Ca<sub>4</sub>SiO<sub>2</sub> (#38)
functional: DFT (r2SCAN)
remark: the magnetic order is undecided
net magnetization: 0.02 μB/atom

CoAlCrBSe<sub>6</sub> (#143)
functional: r2SCAN+rVV10
ρ: 5.09 g cm⁻³
E<sub>compound</sub> − E<sub>competing</sub> phases: 78 meV per atom
crystal binding energy relative to isolated atoms: 4.05 eV/atom
electronic DOS g(E<sub>F</sub>): 0.26 per eV per atom